Calculated properties

crystal & system & functional & ⟨d(Si–As)⟩ (defect Si, 3 neighbors, 64-site cell, 1 k-point) [Å] \\
\hline
CuAu-type InGaAs2 & As monovacancy paired with Si at the Ga position (V_As–Si_Ga), In/Ga ordered on alternating (001) planes (real alloy mostly random), charge state 0, Cs symmetry & PBEsol at r2SCAN's lattice & 2.476 \\